O at the Σ19 (331)[1-10] symmetric tilt grain boundary in fcc Cu, one solute atom per 1.11 nm²
functional: DFT-r2SCAN
remark: this method missed its lab check
impurity segregation energy at the preferred site with respect to an interstitial position in bulk Cu (negative = exothermic): -1.04 eV